## A7 P
MS-B86bl results
density of electronic states g(E) within roughly 0.2 eV on either side of the Fermi level: 0.163 states/eV per atom
average electron speed at the Fermi level: 6.263 10⁵ m/s